According to ωB97M-V/SMD//B3LYP-D4, the Ge-Ge bond-breaking attack of NH₂O⁻(aq) on the GeH(GeH₃)(OH)-GeH₃ cluster model of germanium (3 further explicit waters, etchant at 1 mol/L, associative path) (remark: this method missed its lab check) has a ΔG of the reactant complex vs. separated reactants (25 °C) of 5.3 kJ/mol, a ΔG of the first intermediate (adduct) vs. separated reactants at 25 °C of 6.9 kJ/mol, a Gibbs free energy of the second intermediate (bond cleaved, new group on the central atom) relative to the separated reactants at 25 °C of 45.6 kJ/mol, a Gibbs free energy of TS3 (H transfer) relative to the separated reactants at 25 °C of 72.9 kJ/mol and a Gibbs free energy of the product complex relative to the separated reactants at 25 °C of 6.5 kJ/mol. At the r2SCAN-D4/SMD//B3LYP-D4 level, the In(OH)₂(H₂O)-OSn(OH)₃ cluster (model of an In-, Ga-, Zn- or Sn-based oxide such as IGZO or ITO) undergoing In-O bond cleavage by H₃PO₄ in aqueous solution (3 further explicit waters, etchant at 1 mol/L, a path on which the metal first binds the new group) (remark: this method missed its lab check; includes the metal's uptake of water; the metal may hold too few waters; forms with a further bridge, which can be much lower, were left out) shows a ΔG of the reactant complex vs. separated reactants (25 °C) of -122.1 kJ/mol, a Gibbs free energy of the first transition state (In-O bond formation) relative to the separated reactants at 25 °C of -119.5 kJ/mol and a Gibbs free energy of the product complex relative to the separated reactants at 25 °C of -126.4 kJ/mol. At the ωB97M-V/C-PCM//B3LYP-D4 level, the Ge-H bond cleavage of cluster GeH(SiH₃)₂-H (SiGe model) by acid hydrolysis, H₃O⁺(aq) (3 further explicit waters, etchant at 1 mol/L, direct path with no adduct) (remark: this method missed its lab check) shows a ΔG of the reactant complex vs. separated reactants (25 °C) of 44.8 kJ/mol, a ΔG‡ vs. separated reactants (Ge–O formation, Ge–H cleavage, 2 H transfers, 25 °C) of 148.9 kJ/mol and a Gibbs free energy of the product complex relative to the separated reactants at 25 °C of 35.9 kJ/mol. According to LC-ωPBE-D3(BJ)/SMD//B3LYP-D4, NH₂O⁻-induced rupture of the Si–H bond of SiH₃-H in aqueous media (3 further explicit waters, etchant at 1 mol/L, associative path) (remark: this method missed its lab check) has a ΔG of the reactant complex vs. separated reactants (25 °C) of 25.7 kJ/mol, a G_rel of the Si–O bond-forming, H-transfer transition state TS1 (25 °C, zero at separated reactants) of 41.9 kJ/mol, a G_rel of the intermediate (adduct, 25 °C, separated reactants as reference) of 10.6 kJ/mol, a G(TS2) − G(separated reactants) for the Si–H bond-breaking and H-transfer step at 25 °C of 71.7 kJ/mol and a Gibbs free energy of the product complex relative to the separated reactants at 25 °C of -58.5 kJ/mol. At the ωB97M-V/C-PCM//B3LYP-D4 level, Ta-N scission by OH⁻ at an oxidized Ta nitride surface (aqueous, cluster model TaO(OH)₂-NHTaO(OH)₂) (3 further explicit waters, etchant at 1 mol/L, hydrolysis) (remark: this method missed its lab check; includes the metal's uptake of water; the metal may hold too few waters; forms with a further bridge, which can be much lower, were left out) shows a ΔG of the reactant complex vs. separated reactants (25 °C) of -223.7 kJ/mol, a ΔGTS relative to the free reactants for Ta–N bond scission at 25 °C of -183.5 kJ/mol and a Gibbs free energy of the product complex relative to the separated reactants at 25 °C of -255.8 kJ/mol. At the ωB97M-V/SMD//B3LYP-D4 level, water-induced In–As bond scission in aqueous In(OH)₂(H₂O)-AsH₂ (a molecular model of InAs) (2 further explicit waters, in pure water, hydrolysis) (remark: this method missed its lab check; includes the metal's uptake of water; the metal may hold too few waters) shows a ΔG of the reactant complex vs. separated reactants (25 °C) of -2.5 kJ/mol, a relative Gibbs energy of transition state 1 with respect to the separated reactants, 3 H transfers, at 25 °C of 102.6 kJ/mol, a Gibbs free energy of the intermediate (bond intact, no new ligand other than water on the metal) relative to the separated reactants at 25 °C of 47.4 kJ/mol, a Gibbs free energy of TS2 (In–As bond cleavage) relative to the separated reactants at 25 °C of 49.7 kJ/mol and a Gibbs free energy of the product complex relative to the separated reactants at 25 °C of 45.2 kJ/mol. At the ωB97M-V/SMD//B3LYP-D4 level, the aqueous cleavage of the Si-Si bond of SiF3-SiH2PH2 (a cluster model of phosphorus-doped silicon) by water (3 further explicit waters, in pure water, associative path) (remark: this method missed its lab check) shows a ΔG of the reactant complex vs. separated reactants (25 °C) of 19.3 kJ/mol, a G_rel of the Si–O bond-forming, H-transfer transition state TS1 (25 °C, zero at separated reactants) of 46.7 kJ/mol, a G_rel of the intermediate (adduct, 25 °C, separated reactants as reference) of 14.1 kJ/mol, a free-energy change at 25 °C on going from the separated reactants to the second transition state (in which Si–Si breaks and H is transferred) of 90.4 kJ/mol and a Gibbs free energy of the product complex relative to the separated reactants at 25 °C of -91.2 kJ/mol. According to LC-ωPBE-D3(BJ)/SMD//B3LYP-D4, the reaction in which HCl cleaves the Ti–N bond of TiF₃-NHTi(OH)₃, a model fragment of an oxidised titanium nitride surface, in an aqueous medium (3 further explicit waters, etchant at 1 mol/L, its parts already together, a path on which the metal first binds the new group) (remark: this method missed its lab check; includes the metal's uptake of water; the metal may hold too few waters; forms with a further bridge, which can be much lower, were left out) has a ΔG of the reactant complex vs. separated reactants (25 °C) of -91.5 kJ/mol, a Gibbs free energy of the first transition state (Ti-Cl bond formation) relative to the separated reactants at 25 °C of -60.7 kJ/mol, a ΔG(separated reactants → intermediate) at 25 °C, with the bond still intact and a new ligand other than water on the metal of -88.6 kJ/mol, a Gibbs free energy of TS2 (Ti–N bond cleavage) relative to the separated reactants at 25 °C of -46.4 kJ/mol and a Gibbs free energy of the product complex relative to the separated reactants at 25 °C of -148.4 kJ/mol. According to ωB97M-V/SMD//B3LYP-D4, the aqueous cleavage of the Si-N bond of Si(NHSiH3)(NH2)2-NHSiH3 (a cluster model of silicon nitride) by HF with HCl (3 further explicit waters, etchant at 1 mol/L, its parts already together, associative path) (remark: this method missed its lab check) has a ΔG of the reactant complex vs. separated reactants (25 °C) of -34.5 kJ/mol, a Gibbs free energy of the first transition state (Si-F bond formation) relative to the separated reactants at 25 °C of -19.1 kJ/mol, a ΔG of the first intermediate (adduct) vs. separated reactants at 25 °C of -114.0 kJ/mol, a Gibbs energy at 25 °C of the second transition state, where the silicon–oxygen bond forms, referenced to infinitely separated reactants of -69.3 kJ/mol, a ΔG of the second intermediate vs. separated reactants (adduct, 25 °C) of -71.0 kJ/mol and a free energy at 25 °C of the third activated complex (2 hydrogen transfers) with the separated reactants taken as zero of -57.6 kJ/mol. According to ωB97M-V/SMD//B3LYP-D4, the aqueous cleavage of the Al-N bond of Al(OH)2(H2O)-NH2 (a cluster model of AlN) by H3PO4 (3 further explicit waters, etchant at 1 mol/L, a path on which the metal first binds the new group) (remark: this method missed its lab check; includes the metal's uptake of water; the metal may hold too few waters) has a ΔG of the reactant complex vs. separated reactants (25 °C) of -13.2 kJ/mol, a Gibbs free energy of the first transition state (Al-O bond formation) relative to the separated reactants at 25 °C of 16.4 kJ/mol, a ΔG(separated reactants → intermediate) at 25 °C, with the bond still intact and a new ligand other than water on the metal of -42.8 kJ/mol, a relative Gibbs energy of TS2 (Al-N cleavage and H transfer, 25 °C, separated reactants = 0) of 0.6 kJ/mol and a Gibbs free energy of the product complex relative to the separated reactants at 25 °C of -39.9 kJ/mol. According to ωB97M-V/C-PCM//B3LYP-D4, the aqueous cleavage of the Si-Br bond of Si(SiH3)3-Br (a cluster model of silicon after a halogen's etch) by F⁻ (1 further explicit water, etchant at 1 mol/L, associative path) (remark: this method missed its lab check; with so few waters the separated reactants lie too high, so the etchant seems too reactive) has a ΔG of the reactant complex vs. separated reactants (25 °C) of 21.5 kJ/mol, a G_rel of the intermediate (adduct, 25 °C, separated reactants as reference) of -90.0 kJ/mol and a Gibbs free energy of the product complex relative to the separated reactants at 25 °C of -94.5 kJ/mol. At the r2SCAN-D4/SMD//B3LYP-D4 level, Si–O bond hydrolysis of Si(OH)₃-OH in water (6 further explicit waters, in pure water, associative path) (remark: this method missed its lab check) shows a ΔG of the reactant complex vs. separated reactants (25 °C) of -2.2 kJ/mol, a ΔG of the first intermediate (adduct) vs. separated reactants at 25 °C of 60.7 kJ/mol, a Gibbs free energy of TS2 (2 H transfers) relative to the separated reactants at 25 °C of 61.3 kJ/mol, a ΔG of the second intermediate vs. separated reactants (adduct, 25 °C) of 48.1 kJ/mol, a G(TS3, Si-O breaking) − ΣG(isolated reactants) at 25 °C of 49.1 kJ/mol and a Gibbs free energy of the product complex relative to the separated reactants at 25 °C of 2.2 kJ/mol. At the ωB97M-V/C-PCM//B3LYP-D4 level, HF₂⁻-induced splitting of GeH(SiH₃)₂-OH (SiGe model cluster) at its Ge–O bond under aqueous conditions (3 further explicit waters, etchant at 1 mol/L, associative path) (remark: this method missed its lab check) shows a ΔG of the reactant complex vs. separated reactants (25 °C) of 22.5 kJ/mol, a ΔG of the first intermediate (adduct) vs. separated reactants at 25 °C of 33.3 kJ/mol, a Gibbs free energy of TS2 (2 H transfers) relative to the separated reactants at 25 °C of 50.3 kJ/mol, a ΔG of the second intermediate vs. separated reactants (adduct, 25 °C) of 20.4 kJ/mol and a Gibbs free energy of the product complex relative to the separated reactants at 25 °C of 8.8 kJ/mol. According to ωB97M-V/SMD//B3LYP-D4, the aqueous cleavage of the Ga-N bond of Ga(NH2)2(NH3)-NHGa(NH2)2(NH3) (a cluster model of GaN) by HF with H3O⁺ (3 further explicit waters, etchant at 1 mol/L, its parts already together, a path on which the metal first binds the new group) (remark: this method missed its lab check; includes the metal's uptake of water; the metal may hold too few waters; forms with a further bridge, which can be much lower, were left out) has a ΔG of the reactant complex vs. separated reactants (25 °C) of -315.7 kJ/mol, a Gibbs free energy of the first transition state (Ga-F bond formation) relative to the separated reactants at 25 °C of -289.5 kJ/mol, a ΔG(separated reactants → intermediate) at 25 °C, with the bond still intact and a new ligand other than water on the metal of -337.4 kJ/mol, a Gibbs free energy of TS2 (Ga–N bond cleavage) relative to the separated reactants at 25 °C of -270.4 kJ/mol and a Gibbs free energy of the product complex relative to the separated reactants at 25 °C of -347.8 kJ/mol. According to ωB97M-V/SMD//B3LYP-D4, the aqueous cleavage of the Al-N bond of AlCl2(H2O)-NH2 (a cluster model of AlN) by water (3 further explicit waters, in pure water, hydrolysis) (remark: this method missed its lab check; includes the metal's uptake of water; the metal may hold too few waters) has a ΔG of the reactant complex vs. separated reactants (25 °C) of -6.3 kJ/mol, a ΔGTS relative to the free reactants for Al–N bond scission at 25 °C of 31.8 kJ/mol and a Gibbs free energy of the product complex relative to the separated reactants at 25 °C of -17.5 kJ/mol. At the ωB97M-V/C-PCM//B3LYP-D4 level, the aqueous cleavage of the Si-N bond of Si(OH)3-NHSiH3 (a cluster model of silicon nitride) by OH⁻ (4 further explicit waters, etchant at 1 mol/L, associative path) (remark: this method missed its lab check) shows a ΔG of the reactant complex vs. separated reactants (25 °C) of -17.7 kJ/mol, a G_rel of the Si–O bond-forming, H-transfer transition state TS1 (25 °C, zero at separated reactants) of 41.8 kJ/mol, a ΔG of the first intermediate (adduct) vs. separated reactants at 25 °C of 12.2 kJ/mol, a G_rel of the 2nd TS (H transfer, 25 °C, reference: reactants at infinite separation) of 43.3 kJ/mol, a ΔG of the second intermediate vs. separated reactants (adduct, 25 °C) of 29.1 kJ/mol and a Gibbs free energy of the product complex relative to the separated reactants at 25 °C of -43.5 kJ/mol.